Calculated properties

Q: What does r2SCAN+U give for Nb2TiO6 in C2, no. 5?
A: The enthalpy of formation is -3.0 eV atom⁻¹.